H2 over hydroxylated h-La2O3(0001) (hexagonal, 10.0 OH per nm²) (0.83 intact molecules per nm²) was studied in r²SCAN+rVV10 (remark: one of several forms of this termination; the surface is metastable, as it has a lower form), where its minimum non-bonding separation of adsorbate H from surface La equals 3.15 angstrom and its largest change in H-H bond length on adsorption equals 0.009 angstrom.